DFT-PBEsol run on titanium silicide TiSi (space group Cmmm), (010) slab, film 8.3 angstroms in thickness finished: mean distance to the closest neighbouring atom = 2.618 Å, z_max − z_min of the slab's atomic positions = 6.148 Å, minimum interatomic distance = 2.617 Å
DFT-r2SCAN run on Pd-Ni compound PdNi4 (space group C2/m), (001) slab, film 10.6 angstroms in thickness finished: mean distance to the closest neighbouring atom = 2.437 Å, z_max − z_min of the slab's atomic positions = 9.596 Å, minimum interatomic distance = 2.406 Å
DFT-PBE run on hcp Zn (space group P63/mmc), (11-20) surface, 9.2 Å film finished: mean distance to the closest neighbouring atom = 2.569 Å, z_max − z_min of the slab's atomic positions = 7.957 Å, minimum interatomic distance = 2.527 Å
PBE+D3(BJ) run on AlOF (space group Pmmn), two-dimensional structure, layer number N = 1 finished: mean distance to the closest neighbouring atom = 1.859 Å, thickness t measured between outermost atomic centres = 4.067 Å, length of lattice vector a = 2.855 Å, cell length b = 3.671 Å